Computed values

Within r2SCAN+rVV10, the etch step (*Si)(*SiH)2Si(OH) + HF(g) → (*Si)(*SiH)SiF(OH) + *SiH2 (HF breaking the Si-Si chain bond) on Si(110) surface with each topmost Si atom bonded to one H atom (simulation box with 1.25 nm² in-plane area) (remark: not checked against measurements) is found to have an adsorption energy before reaction (negative if bound) of -0.45 eV and a reaction energy (from the separated reactants to the product) of -0.27 eV. The reaction O-H* + BCl3 → O-BCl2* + HCl (first ligand exchange) on amorphous SiO$_{2}$ surface with an OH density of 4.1 nm⁻² (slab model with a 1.45 nm² lateral cell) was studied in r2SCAN+rVV10 (remark: not checked against measurements; one patch of a glass that a learned potential made), where its adsorption energy before reaction (negative if bound) equals -0.84 eV, its reaction energy (from the separated reactants to the separated products) equals -0.47 eV, its reaction energy (from the separated reactants to the separated products, at the best site found) equals -0.67 eV, its reaction energy (from the separated reactants to the adsorbed products, before desorption) equals -0.84 eV and its desorption energy of the gaseous product equals 0.38 eV.